Calculated properties

HgZnSiS4 in I-4 by r2SCAN+rVV10 → net spin moment 0.0 Bohr magnetons per atom
ReFe4Co in P3 by r²SCAN → net spin moment 0.0 Bohr magnetons per atom
LaBiOTe2 in R-3m by r2SCAN+rVV10 → net spin moment 0.0 Bohr magnetons per atom
Hf3Ni4Be2Si2 in Immm by r²SCAN → net spin moment 0.0 Bohr magnetons per atom